a-InGaZnO$_{4}$ at a low density of 5.53 g/cm³, Ga atom (bonded to 4 O; 2.95 Å from the defect) at an O vacancy (charge 0; the missing O was bonded to 1 Ga and 2 Zn; nearest metals Ga at 1.4 Å, Zn at 1.8 Å, Ga at 2.9 Å, Zn at 3.1 Å and Ga at 3.8 Å)
functional: r²SCAN
remark: not checked against measurements; a learned potential made the glass; with the core hole its sign may differ
initial-state Ga 1s binding-energy shift (relative to its element's mean in the defect-free film): -0.39 eV
initial-state Ga 1s binding-energy shift (relative to the same atom without the defect): -0.26 eV

Ga$_{2}$O$_{3}$ in the amorphous state, Ga atom (bonded to 4 O; 2.25 Å from the defect) at an O vacancy holding two H (charge +2; as one H on metal and a hydroxyl; the missing O was bonded to 3 Ga; nearest metals Ga at 1.8 Å, Ga at 1.9 Å, Ga at 2.2 Å, Ga at 2.8 Å and Ga at 2.9 Å)
functional: r²SCAN
remark: not checked against measurements; a learned potential made the glass; without the cell's charged background, about 0.2 eV higher per unit of positive charge; with the core hole its sign may differ
initial-state Ga 1s binding-energy shift (relative to its element's mean in the defect-free film): 0.35 eV
initial-state Ga 1s binding-energy shift (relative to the same atom without the defect): 0.23 eV

amorphous indium-gallium oxide (1:5 In:Ga), Ga atom (bonded to 4 O; 3.77 Å from the defect) at interstitial H (charge -1; as a hydroxyl; nearest metals Ga at 2.4 Å, Ga at 2.7 Å, In at 2.7 Å, Ga at 2.9 Å and Ga at 3.6 Å)
functional: r²SCAN
remark: not checked against measurements; a learned potential made the glass; metals trap two of the electrons, and in HSE06 such forms are almost never as stable as charge +1; includes a lasting rearrangement of the glass; without the cell's charged background, about 0.2 eV higher per unit of positive charge; with the core hole its sign may differ
initial-state Ga 1s binding-energy shift (relative to its element's mean in the defect-free film): 0.59 eV
initial-state Ga 1s binding-energy shift (relative to the same atom without the defect): 0.23 eV

amorphous mixed oxide of indium, gallium and zinc in the atomic proportions 1:4:1, Ga atom (bonded to 4 O; 2.57 Å from the defect) at interstitial H (charge +1; as a hydroxyl; nearest metals In at 2.4 Å, Ga at 2.5 Å, Ga at 2.6 Å, Ga at 2.8 Å and Ga at 3.0 Å)
functional: r²SCAN
remark: not checked against measurements; a learned potential made the glass; without the cell's charged background, about 0.2 eV higher per unit of positive charge; with the core hole its sign may differ
initial-state Ga 1s binding-energy shift (relative to its element's mean in the defect-free film): 0.06 eV
initial-state Ga 1s binding-energy shift (relative to the same atom without the defect): 0.10 eV

amorphous gallium-zinc oxide (1:1 Ga:Zn), Ga atom (bonded to 4 O; 2.09 Å from the defect) at an O vacancy holding one H (charge +1; as H on metal; the missing O was bonded to 2 Ga and 1 Zn; nearest metals Zn at 1.9 Å, Ga at 2.1 Å, Ga at 2.2 Å, Ga at 3.2 Å and Zn at 3.2 Å)
functional: r²SCAN
remark: not checked against measurements; a learned potential made the glass; without the cell's charged background, about 0.2 eV higher per unit of positive charge; with the core hole its sign may differ
initial-state Ga 1s binding-energy shift (relative to its element's mean in the defect-free film): -0.36 eV
initial-state Ga 1s binding-energy shift (relative to the same atom without the defect): -0.16 eV

amorphous In-Ga-Zn oxide (In:Ga:Zn = 1:3:6), Ga atom (bonded to 5 O; 3.73 Å from the defect) at an O vacancy holding one H (charge -1; as H on metal; the missing O was bonded to 2 Ga and 2 Zn; nearest metals Ga at 1.3 Å, Zn at 1.8 Å, Zn at 2.0 Å, Zn at 3.1 Å and Ga at 3.6 Å)
functional: r²SCAN
remark: not checked against measurements; a learned potential made the glass; metals trap two of the electrons, and in HSE06 such forms are almost never as stable as charge +1; includes a lasting rearrangement of the glass; without the cell's charged background, about 0.2 eV higher per unit of positive charge; with the core hole its sign may differ
initial-state Ga 1s binding-energy shift (relative to its element's mean in the defect-free film): 0.25 eV
initial-state Ga 1s binding-energy shift (relative to the same atom without the defect): -0.01 eV

amorphous mixed oxide of indium, gallium and zinc in the atomic proportions 4:2:3, Ga atom (bonded to 6 O; to 5 O without the defect; 2.50 Å from the defect) at interstitial H (charge +1; as a hydroxyl; nearest metals Ga at 2.5 Å, In at 2.5 Å, In at 2.6 Å, Ga at 2.7 Å and In at 2.8 Å)
functional: r²SCAN
remark: not checked against measurements; a learned potential made the glass; without the cell's charged background, about 0.2 eV higher per unit of positive charge; with the core hole its sign may differ
initial-state Ga 1s binding-energy shift (relative to its element's mean in the defect-free film): -0.04 eV
initial-state Ga 1s binding-energy shift (relative to the same atom without the defect): 0.08 eV

amorphous mixed oxide of indium, gallium and zinc in the atomic proportions 10:1:1, Ga atom (bonded to 5 O; 3.90 Å from the defect) at an O vacancy holding one H (charge -1; as H on metal; the missing O was bonded to 3 In; nearest metals Ga at 1.6 Å, In at 2.1 Å, In at 2.1 Å, In at 2.2 Å and In at 3.9 Å)
functional: r²SCAN
remark: not checked against measurements; a learned potential made the glass; it may ionize in a larger cell; metals trap two of the electrons, and in HSE06 such forms are almost never as stable as charge +1; without the cell's charged background, about 0.2 eV higher per unit of positive charge; with the core hole its sign may differ
initial-state Ga 1s binding-energy shift (relative to its element's mean in the defect-free film): 0.10 eV
initial-state Ga 1s binding-energy shift (relative to the same atom without the defect): 0.11 eV

amorphous indium-gallium oxide (1:1 In:Ga), Ga atom (bonded to 6 O; 3.30 Å from the defect) at an O vacancy holding two H (charge +2; as one H on metal and a hydroxyl; the missing O was bonded to 1 In and 2 Ga; nearest metals Ga at 1.6 Å, In at 2.1 Å, Ga at 2.7 Å, Ga at 3.0 Å and In at 3.2 Å)
functional: r²SCAN
remark: not checked against measurements; a learned potential made the glass; without the cell's charged background, about 0.2 eV higher per unit of positive charge; with the core hole its sign may differ
initial-state Ga 1s binding-energy shift (relative to its element's mean in the defect-free film): -0.03 eV
initial-state Ga 1s binding-energy shift (relative to the same atom without the defect): 0.06 eV

amorphous gallium-zinc oxide (5:1 Ga:Zn), Ga atom (bonded to 4 O; 2.34 Å from the defect) at interstitial H (charge +1; as a hydroxyl; nearest metals Ga at 2.3 Å, Ga at 2.4 Å, Zn at 2.4 Å, Ga at 2.7 Å and Ga at 2.8 Å)
functional: r²SCAN
remark: not checked against measurements; a learned potential made the glass; without the cell's charged background, about 0.2 eV higher per unit of positive charge; with the core hole its sign may differ
initial-state Ga 1s binding-energy shift (relative to its element's mean in the defect-free film): -0.40 eV
initial-state Ga 1s binding-energy shift (relative to the same atom without the defect): 0.21 eV

amorphous In-Ga-Zn oxide (In:Ga:Zn = 1:2:1), Ga atom (bonded to 4 O; 3.76 Å from the defect) at an O vacancy holding one H (charge -1; as H on metal; the missing O was bonded to 3 Ga; nearest metals In at 1.6 Å, Zn at 1.7 Å, In at 2.6 Å, Ga at 2.7 Å and Zn at 3.9 Å)
functional: r²SCAN
remark: not checked against measurements; a learned potential made the glass; metals trap two of the electrons, and in HSE06 such forms are almost never as stable as charge +1; without the cell's charged background, about 0.2 eV higher per unit of positive charge; with the core hole its sign may differ
initial-state Ga 1s binding-energy shift (relative to its element's mean in the defect-free film): 0.20 eV
initial-state Ga 1s binding-energy shift (relative to the same atom without the defect): -0.04 eV

amorphous mixed oxide of indium, gallium and zinc in the atomic proportions 1:1:4, Ga atom (bonded to 4 O; 3.43 Å from the defect) at interstitial H (charge -1; as H on metal; nearest metals Zn at 1.6 Å, Zn at 1.8 Å, In at 2.9 Å, Zn at 3.0 Å and In at 3.3 Å)
functional: r²SCAN
remark: not checked against measurements; a learned potential made the glass; usually not the lowest form at this charge; without the cell's charged background, about 0.2 eV higher per unit of positive charge; with the core hole its sign may differ
initial-state Ga 1s binding-energy shift (relative to its element's mean in the defect-free film): -0.14 eV
initial-state Ga 1s binding-energy shift (relative to the same atom without the defect): -0.34 eV

amorphous gallium-zinc oxide (2:1 Ga:Zn), Ga atom (bonded to 5 O; to 4 O without the defect; 2.51 Å from the defect) at interstitial H (charge -1; as a hydroxyl; nearest metals Ga at 2.4 Å, Ga at 2.4 Å, Ga at 2.5 Å, Ga at 2.5 Å and Ga at 2.6 Å)
functional: r²SCAN
remark: not checked against measurements; a learned potential made the glass; metals trap two of the electrons, and in HSE06 such forms are almost never as stable as charge +1; without the cell's charged background, about 0.2 eV higher per unit of positive charge; with the core hole its sign may differ
initial-state Ga 1s binding-energy shift (relative to its element's mean in the defect-free film): 0.28 eV
initial-state Ga 1s binding-energy shift (relative to the same atom without the defect): -0.13 eV

amorphous In-Ga-Zn oxide (In:Ga:Zn = 1:1:2), Ga atom (bonded to 4 O; 3.51 Å from the defect) at interstitial H (charge -1; as H on metal; nearest metals Zn at 1.7 Å, Zn at 1.9 Å, In at 2.2 Å, Zn at 2.7 Å and Ga at 3.5 Å)
functional: r²SCAN
remark: not checked against measurements; a learned potential made the glass; usually not the lowest form at this charge; without the cell's charged background, about 0.2 eV higher per unit of positive charge; with the core hole its sign may differ
initial-state Ga 1s binding-energy shift (relative to its element's mean in the defect-free film): 0.08 eV
initial-state Ga 1s binding-energy shift (relative to the same atom without the defect): -0.29 eV

amorphous gallium-zinc oxide (1:2 Ga:Zn), Ga atom (bonded to 4 O; 2.81 Å from the defect) at interstitial H (charge -1; as H on metal; nearest metals Zn at 1.7 Å, Zn at 1.7 Å, Zn at 2.8 Å, Ga at 2.8 Å and Zn at 3.1 Å)
functional: r²SCAN
remark: not checked against measurements; a learned potential made the glass; usually not the lowest form at this charge; without the cell's charged background, about 0.2 eV higher per unit of positive charge; with the core hole its sign may differ
initial-state Ga 1s binding-energy shift (relative to its element's mean in the defect-free film): -0.05 eV
initial-state Ga 1s binding-energy shift (relative to the same atom without the defect): -0.01 eV

amorphous mixed oxide of indium, gallium and zinc in the atomic proportions 3:2:1, Ga atom (bonded to 4 O; to 5 O without the defect; 2.17 Å from the defect) at an O vacancy (charge 0; the missing O was bonded to 2 In and 2 Ga; nearest metals In at 1.9 Å, Ga at 2.2 Å, In at 2.3 Å, Ga at 2.4 Å and In at 2.9 Å)
functional: r²SCAN
remark: not checked against measurements; a learned potential made the glass; with the core hole its sign may differ
initial-state Ga 1s binding-energy shift (relative to its element's mean in the defect-free film): 0.68 eV
initial-state Ga 1s binding-energy shift (relative to the same atom without the defect): 0.23 eV

amorphous mixed oxide of indium, gallium and zinc in the atomic proportions 5:1:6, Ga atom (neighbours O at 1.83, 1.89 and 1.89 Å; H at 1.62 Å; nearest metal Zn at 3.13 Å; 1.62 Å from the defect) at an O vacancy holding one H (charge -1; as H on metal; the missing O was bonded to 1 In, 1 Ga and 1 Zn; nearest metals Ga at 1.8 Å, Zn at 2.1 Å, In at 2.7 Å, In at 3.0 Å and Zn at 3.0 Å)
functional: r²SCAN
remark: not checked against measurements; a learned potential made the glass; it may ionize in a larger cell; metals trap two of the electrons, and in HSE06 such forms are almost never as stable as charge +1; includes a lasting rearrangement of the glass; without the cell's charged background, about 0.2 eV higher per unit of positive charge; with the core hole its sign may differ
initial-state Ga 1s binding-energy shift (relative to its element's mean in the defect-free film): 0.72 eV
initial-state Ga 1s binding-energy shift (relative to the same atom without the defect): 0.61 eV